Compound & Symmetry & Case & Theory & Result \\
\hline
Mg3Au2Zn & Cmmm & - & LDA & mean density of states in a window of roughly ±0.2 eV centred on EF 0.289 states/eV per atom \\
hexagonal Y3CuSi2Al3 & P-62m, #189 & on the lattice of Y3CuGa2Al3 & HSE06 & mean density of states in a window of roughly ±0.2 eV centred on EF 0.389 states/eV per atom \\
rhombohedral Pd3TeSe5 & R3, #146 & - & SOGGA & mean density of states in a window of roughly ±0.2 eV centred on EF 0.444 states/eV per atom \\
tetragonal Ga2ZnAgLa & I-4m2, #119 & - & r2SCAN & mean density of states in a window of roughly ±0.2 eV centred on EF 0.361 states/eV per atom; orientationally averaged unscreened plasma frequency 5.466 eV; basal-plane Drude plasma energy ħω_p 5.134 eV; intraband plasma frequency ωp (E ∥ c) 6.076 eV; (ρλ)_avg over directions 13.99 10⁻¹⁶ Ω m²; ρ0λ within the basal plane 15.72 10⁻¹⁶ Ω m² \\
tetragonal ZnSrSi3 & I4mm, #107 & - & r2SCAN+SOC & mean density of states in a window of roughly ±0.2 eV centred on EF 0.279 states/eV per atom \\
tetragonal Pt8W & I4/mmm, #139 & - & LDA & mean density of states in a window of roughly ±0.2 eV centred on EF 0.885 states/eV per atom \\
tetragonal Ti2Ge & I4/mmm, #139 & - & r2SCAN & mean density of states in a window of roughly ±0.2 eV centred on EF 0.943 states/eV per atom; orientationally averaged unscreened plasma frequency 3.805 eV; basal-plane Drude plasma energy ħω_p 4.043 eV; intraband plasma frequency ωp (E ∥ c) 3.278 eV; (ρλ)_avg over directions 10.39 10⁻¹⁶ Ω m²; ρ0λ within the basal plane 9.313 10⁻¹⁶ Ω m² \\
PdAuAgIn & Pmmm & on the lattice of PdAuCuIn & PBEsol & mean density of states in a window of roughly ±0.2 eV centred on EF 0.361 states/eV per atom; average Fermi velocity 7.871 10⁵ m/s; orientationally averaged unscreened plasma frequency 7.118 eV; (ρλ)_avg over directions 9.670 10⁻¹⁶ Ω m² \\
Ca2CuO3 & Immm & +1.5% uniaxial strain along [001] & LDA & mean density of states in a window of roughly ±0.2 eV centred on EF 0.124 states/eV per atom \\
Ca3Pd2Au & P4/mmm & - & rMS-RPBEl & mean density of states in a window of roughly ±0.2 eV centred on EF 0.401 states/eV per atom \\
cubic SnNi & Pm-3m, #221 & - & LDA & mean density of states in a window of roughly ±0.2 eV centred on EF 0.532 states/eV per atom; average Fermi velocity 6.143 10⁵ m/s \\
omega-phase Ti & - & - & r2SCAN+rVV10 & mean density of states in a window of roughly ±0.2 eV centred on EF 0.833 states/eV per atom; average Fermi velocity 2.178 10⁵ m/s \\
TiAgAl & P63/mmc & on the lattice of TiPdAl & LDA & mean density of states in a window of roughly ±0.2 eV centred on EF 0.831 states/eV per atom \\
cubic PdGe & P2_13, #198 & - & optB88-vdW & mean density of states in a window of roughly ±0.2 eV centred on EF 0.245 states/eV per atom \\
hexagonal TiHfSi & P-62m, #189 & - & HSE06 & mean density of states in a window of roughly ±0.2 eV centred on EF 0.351 states/eV per atom \\
cubic GaNiPdZr & F-43m, #216 & - & r2SCAN+rVV10 & mean density of states in a window of roughly ±0.2 eV centred on EF 0.690 states/eV per atom; average Fermi velocity 3.701 10⁵ m/s \\
tetragonal AlRh2Ta & P4/mmm, #123 & - & HSE06 & mean density of states in a window of roughly ±0.2 eV centred on EF 0.344 states/eV per atom; average Fermi velocity 8.754 10⁵ m/s \\
hexagonal Cu3Pt & P6_3/mmc, #194 & - & LDA & mean density of states in a window of roughly ±0.2 eV centred on EF 0.361 states/eV per atom; total-energy difference E − E_Pm-3m 22.82 meV per atom \\
zinc blende Sn0.5Ge0.5 & - & at 2 GPa & WC & mean density of states in a window of roughly ±0.2 eV centred on EF 0.034 states/eV per atom \\
cubic SnAuPdSc & F-43m, #216 & - & HSE06 & mean density of states in a window of roughly ±0.2 eV centred on EF 0.285 states/eV per atom; average Fermi velocity 7.925 10⁵ m/s; isotropic shear modulus μ (Hill approximation) 21.28 GPa; E_Hill 60.37 GPa; C11 126.8 GPa; C12 121.3 GPa \\
MnP-type WP & Pnma, #62 & - & LDA & mean density of states in a window of roughly ±0.2 eV centred on EF 0.409 states/eV per atom \\
CrB-type ScSi & - & at 5 GPa & HSEsol & mean density of states in a window of roughly ±0.2 eV centred on EF 0.383 states/eV per atom; average Fermi velocity 5.891 10⁵ m/s \\
cubic AlCo3 & Fm-3m, #225 & - & rev-vdW-DF2 & mean density of states in a window of roughly ±0.2 eV centred on EF 1.229 states/eV per atom; average Fermi velocity 2.068 10⁵ m/s; spin polarization near EF -63.88 %; maximum local spin moment 1.609 μB \\
beta-CuPd & - & at 4 GPa & PBEsol & mean density of states in a window of roughly ±0.2 eV centred on EF 0.983 states/eV per atom; average Fermi velocity 3.114 10⁵ m/s \\
HfTiSe4 & P2/m & -2% biaxial strain in the (100) plane & TM & mean density of states in a window of roughly ±0.2 eV centred on EF 0.186 states/eV per atom \\
cubic VC & - & +1.12% shear strain between [110] and [001] & r2SCAN & mean density of states in a window of roughly ±0.2 eV centred on EF 0.541 states/eV per atom; average Fermi velocity 4.862 10⁵ m/s; strain energy 0.725 meV per atom; tangential stress 2.353 GPa \\
D022 Al3V & - & -0.8% uniaxial strain along [100] & PBEsol & mean density of states in a window of roughly ±0.2 eV centred on EF 0.250 states/eV per atom; average Fermi velocity 2.009 10⁵ m/s; strain energy 0.549 meV per atom; stress along the uniaxial loading direction (positive for tension) -1.531 GPa \\
tetragonal AuMoZrHf & P4mm, #99 & - & WC & mean density of states in a window of roughly ±0.2 eV centred on EF 0.769 states/eV per atom; average Fermi velocity 4.131 10⁵ m/s \\
V5Cr & P4/mmm & - & mBEEF & mean density of states in a window of roughly ±0.2 eV centred on EF 1.507 states/eV per atom \\
hexagonal AuSrAs & P-6m2, #187 & on the lattice of SrAuP & MS-PBEl & mean density of states in a window of roughly ±0.2 eV centred on EF 0.288 states/eV per atom; average Fermi velocity 4.260 10⁵ m/s \\
rhombohedral Ni2PtSi4 & R-3m, #166 & at 9 GPa & HSEsol & mean density of states in a window of roughly ±0.2 eV centred on EF 0.198 states/eV per atom \\
hexagonal ordered Nb2CSi0.5Sn0.5 & P-6m2, #187 & - & MS2 & mean density of states in a window of roughly ±0.2 eV centred on EF 0.482 states/eV per atom \\